Formula; Symmetry; Method; Result
La2SbSe; C2/m; HSE; volume 31.6 Å³/atom
ZrPdGe2; P4/nmm; HSE; "elastic constant C44 87.27 GPa; Poisson's ratio (Hill average) 0.262; longitudinal speed of sound in a polycrystal 5.197 km/s; transverse speed of sound in a polycrystal 2.953 km/s; elastic Debye temperature 378.9 K"